Computed values

crystal  system  functional  remark  bond dissociation energy at 0 K [eV]
gas-phase dissociation MnCp(CO)2(CNMe) → MnCp(CO)2 + CNMe  CNMe: methyl isocyanide  B2GP-PLYP-D3(BJ)//ωB97X-D3(BJ)  not checked against measurements; the double hybrid and the other functionals disagree; a ground state's spin is unsure; spin-contaminated  3.23
gas-phase dissociation FeCp(OH) → FeCp + OH  -  CCSD(T)//ωB97X-D3(BJ)  not checked against measurements; a ground state's spin is unsure  4.57